Calculated properties

Ba$_{2}$TlO$_{3}$Br in P4/nmm, No. 129 by r2SCAN -> hole effective mass m$_{h}$* harmonically averaged over directions 0.763 m_0